formula	system	method	newly formed In–O bond distance in the final state [Å]
hydroxylated α-Al₂O₃(0001) surface bearing 15.3 bridging OH per nm²	reaction O-InMe2* + H2O → O-InMe(OH)* + CH4 (co-reactant's ligand exchange; following O-H* + InMe3 → O-InMe2* + CH4; the grafted In is bonded to one O and one OH of the surface), computational cell spanning 1.37 nm^2	r2SCAN+rVV10	2.11